vdW-DF gives Mn substituting for Sc (Mn_{Sc}) (site 1 of 3) in monoclinic AlSc₅N₆ [C2/m] (1 in every 15 substituted) (remark: doubtful: the moment doesn't fit the electron count, so bands are partly filled on this k-mesh) a net spin moment of the cell of 2.303 μB and a largest spin moment on one atom of 2.342 μB.